Computed values

formula  space group  theory  theoretical band gap [eV]
Ge3Si3N8  P-6  r2SCAN meta-GGA  3.79